We ran r2SCAN-D4//ωB97X-D3(BJ) on the gas-phase DEA reaction HfOF + e⁻ → HfF + O⁻ (remark: not checked against measurements) and found that its Eth (thermochemical, 0 K) is 6.17 eV.
When ion-pair production in the gas phase (e + ZrCl3(OAc) → ZrCl3⁺ + OAc⁻ + e) is calculated with ωB97M-V//ωB97X-D3(BJ) (remark: not checked against measurements), the Eth (thermochemical, 0 K) is 10.02 eV.
We ran PBE0-D3(BJ)//ωB97X-D3(BJ) on the gas-phase dissociative ionization e⁻ + Ta(NMe2)3 → Ta(NMe2)2 + NMe2⁺ + 2 e⁻ (remark: not checked against measurements; a ground state's spin is unsure; the ion is taken intact, though it has a lower isomer) and found that its Eth (thermochemical, 0 K) is 12.33 eV.
When the gas-phase dissociative ionization e⁻ + C5F10O → i-C3F7⁺ + CF3CO + 2 e⁻ (parent molecule: perfluoro(3-methyl-2-butanone)) is calculated with r2SCAN-D4//ωB97X-D3(BJ), the Eth (thermochemical, 0 K) is 13.05 eV.
When the gas-phase DEA reaction GeBr2 + e⁻ → GeBr + Br⁻ is calculated with CCSD(T)//ωB97X-D3(BJ) (remark: not checked against measurements), the Eth (thermochemical, 0 K) is 0.10 eV.
When the gas-phase dissociative ionization e⁻ + SbO2 → SbO + O⁺ + 2 e⁻ is calculated with r2SCAN-D4//ωB97X-D3(BJ) (remark: not checked against measurements), the Eth (thermochemical, 0 K) is 16.96 eV.
When the gas-phase dissociative electron attachment e⁻ + RhCp(CO)(OH2) → RhCp(CO)⁻ + H2O is calculated with ωB97M-V//ωB97X-D3(BJ) (remark: not checked against measurements), the Eth (thermochemical, 0 K) is -0.71 eV.
We ran B2GP-PLYP-D3(BJ)//ωB97X-D3(BJ) on the gas-phase dissociative electron attachment e⁻ + SiBr(NMe2) → Si(NMe2)⁻ + Br (remark: not checked against measurements; a ground state's spin is unsure) and found that its Eth (thermochemical, 0 K) is 3.70 eV.